PET-OMAD-S (machine-learned potential) run on ordered Si0.5Ge0.5 in P-6m2 finished: bulk modulus = 75 GPa